Computed values

Sr2PrSbO6 (P21/c)
functional: DFT (r2SCAN)
shear modulus: 65 GPa
Young's modulus: 167 GPa

Al2 Si1 Ta1(111) (I4/mmm, no. 139)
functional: DFT (r2SCAN)
γ_surf: 1.16 J m-2

Sc8Hf2N9 (P-1)
functional: DFT (r2SCAN)
shear modulus: 153 GPa
Young's modulus: 366 GPa

Ca2 Mg1 P3 Pt7 (I-4m2, no. 119)
functional: DFT (r2SCAN)
bulk modulus: 161 GPa